DFT results

gas-phase dissociative electron attachment e⁻ + WO2(OH)(OtBu) → WO2(OtBu)⁻ + OH / PBE0-D3(BJ)//ωB97X-D3(BJ) (remark: not checked against measurements) / thermochemical threshold energy at 0 K: 3.13 eV
cubic TiC, fluorine substitutional on carbon / RPBE (remark: not checked against measurements) / relaxation volume: 3.9 Å³ / slope of the formation energy with tensile biaxial strain in the (001) plane: -89 meV/% / slope of the formation energy with tensile strain under uniaxial stress along [100]: -36 meV/%
reaction CF3CH2OH(g) → CF3CH2(g) + OH(g), parent molecule: 2,2,2-trifluoroethanol / r²SCAN-D4//ωB97X-D3(BJ) (remark: not checked against measurements) / bond dissociation energy at 0 K: 3.74 eV
amorphous HfO2 between TiN(001) electrodes with 5.2 more O per nm², N atom (bonded to 1 C at 1.37 Å, 2 Ti at 2.00 to 2.14 Å and 1 Hf at 2.44 Å; bonded to the added C; 1.2 Å outside the electrode's outer plane) at C on O's site (in the electrode's outer plane) in a stack / LAK ΔSCF on r²SCAN geometries (remark: atoms' shifts narrowly missed their lab check; one small model of the interface; the stack has a lower, rebuilt form; includes a wider rearrangement of the stack; atoms move off their sites) / core-level N 1s binding energy (from the Fermi level, calibrated to one measured line): 396.80 eV / core-level N 1s binding-energy shift (relative to the mean line inside the electrode without the defect): -0.44 eV
initially bare amorphous InGaZnO4 slab with 0.9 O/nm² removed and 2 Br added in place of each, reaction O(surface) + Br2(g) → 2 Br(surface) + 1/2 O2(g), 1.16 nm² supercell / rev-vdW-DF2//r²SCAN+rVV10 (remark: not checked against measurements; one patch of a glass that a learned potential made) / mean reaction energy (from zero up to this coverage): -1.52 eV
otherwise H-terminated 4H-SiC(0001) with bilayer steps, reaction SiH3* → SiH2* + H* (decomposition of an adsorbed fragment; the group's H moves to a surface C atom that is two bonds from its site) at two neighbouring atoms of a step's edge (C-SiH3 and bare C), 2.62 nm² supercell / transition-state theory on ωB97M-V//r²SCAN+rVV10 with a CCSD(T) cluster correction (remark: r2SCAN+rVV10 missed its lab check on barriers) / log10 of the rate constant of crossing the barrier in s⁻¹ (1100 °C): 10.2 / log10 of the rate constant of crossing the barrier in s⁻¹ (1350 °C): 10.6 / log10 of the rate constant of crossing the barrier in s⁻¹ (1600 °C): 11.0
C15 Laves phase BaPt2, crystal structure from r2SCAN / HSE06 / mean Fermi velocity: 4.54 ×10⁵ m/s
the (20-21)[1-210] symmetric tilt grain boundary in hcp Ti / RPBE (remark: not checked against measurements) / work of separation: 3.29 J/m²
amorphous gallium-zinc oxide (1:5 Ga:Zn), O atom (neighbours Ga at 1.84 Å (which has 3 O), Zn at 2.00 Å (4 O), Zn at 2.04 Å (4 O), Zn at 2.22 Å (4 O); 2.8 Å from the defect) at an O vacancy (charge +1; the missing O was bonded to 1 Ga and 2 Zn; nearest metals Ga at 1.8 Å, Zn at 1.9 Å, Zn at 2.0 Å, Zn at 3.2 Å and Ga at 3.2 Å) / LAK on r²SCAN geometries (remark: a learned potential made the glass; this form is never the stable one in HSE06) / net s spin on the atom (in its PAW sphere): 0.006 electrons / net p spin on the atom (in its PAW sphere): 0.064 electrons
hydroxyl-terminated α-Al2O3(0001) at a bridging OH coverage of 15.3 nm⁻², O atom (in C2H6AlO3; bonded to 2 O) of the adsorbed product of the step O-AlMe2* + O3 → O-AlMe(CH2-OOOH)* (earlier: AlMe3 monomer binds at O-H and loses Me as CH4), surface coverage 0.73 nm⁻² / r²SCAN ΔSCF on r²SCAN+rVV10 geometries (remark: not checked against measurements; the product may have lower forms; less sure, as electrons probably drifted into a level that the hole pulls down) / core-level O 1s binding-energy shift (relative to O bonded to 2 O in gaseous O3): -8.92 eV / final-state (screening) part of the O 1s shift (relative to O bonded to 2 O in gaseous O3): -2.79 eV
Ti on Si's site in a stack of amorphous SiO2 between TiN(001) electrodes with 1.7 more O per nm², 2.1 Å from the electrode's outer plane at interface 1, at a site bonded to 1 N + 3 O, 8.6×10¹³ per cm² / HSE06 (remark: one site in one model) / number of Bader electrons that the electrode gains from the defect: -0.51 / Bader charge of the Ti atom: 2.17 e
monoclinic P21/c ZrO2 with 6.25% cation-site Sc doping and 1.56% of O sites vacant for charge compensation, epitaxially strained to the (001) plane of the polar phase at +1% biaxial strain, in its own lowest-energy orientation, single Zr30Sc2O63 SQS / r²SCAN+rVV10 / effective coordination number of Sc: 6.2 / mean bond length of Sc: 2.137 Å / effective coordination number of Zr: 6.7 / mean bond length of Zr: 2.146 Å / effective coordination number of O: 3.4 / mean bond length of O: 2.146 Å
amorphous Ga2O3 (a-Ga2O3), O atom (neighbours Ga at 1.84 Å (which has 4 O), Ga at 1.86 Å (3 O), Ga at 2.13 Å (5 O); 3.26 Å from the defect) at an O vacancy (charge +1; the missing O was bonded to 2 Ga; nearest metals Ga at 1.8 Å, Ga at 1.9 Å, Ga at 2.6 Å, Ga at 3.6 Å and Ga at 3.6 Å) / HSE06 on r²SCAN geometries (remark: a learned potential made the glass; the structure isn't a minimum in HSE06; this form is never the stable one in HSE06) / net s spin on the atom (in its PAW sphere): 0.002 electrons / net p spin on the atom (in its PAW sphere): 0.034 electrons
aluminum cluster (n = 6) on a monolayer WS2 support, putative global minimum, unreacted with the surface / HSE06+D3(BJ)//r²SCAN+rVV10 (remark: the same calculation in r2SCAN+rVV10 missed its lab check; a larger cell may hold a lower, longer shape; the program warned about an electronic state) / binding energy per atom against isolated adatoms (positive if bound): 1.15 eV
thermal Ir ALD on Ir(111) with (EtCp)Ir(COD) as the precursor, O2 as the first co-reactant and NH3 as the second, doses: 10 Pa for 2 s then 100 Pa for 10 s then 100 Pa for 10 s, with 5 s purges, cod: 1,5-cyclooctadiene / a mean-field microkinetic model on RPBE//rev-vdW-DF2 (worse than guessing on published processes) (remark: this model missed its lab check; the model has no sink for the precursor's carbon, so any that stays limits growth; etching; that may be false, as this functional puts deposition too far uphill; etching may be this functional's error) / net Ir growth per cycle (100 °C): -40 atoms/nm² / net Ir growth per cycle (200 °C): -620 atoms/nm² / net Ir growth per cycle (300 °C): -4100 atoms/nm² / net Ir growth per cycle (400 °C): -41000 atoms/nm²
atomic oxygen adsorbed as a layer on Al/Co-terminated CoAl(110), supercell area of 0.91 nm² / r²SCAN+rVV10//rev-vdW-DF2 (remark: not checked against measurements; the surface itself rearranges; at best metastable in rev-vdW-DF2; lies above a mixture of thinner and denser layers in rev-vdW-DF2; the energy of spin polarization is rev-vdW-DF2's; the slab's lower magnetic state isn't used) / mean formation energy per adsorbate (14.3 per nm², against O2(g)): -3.38 eV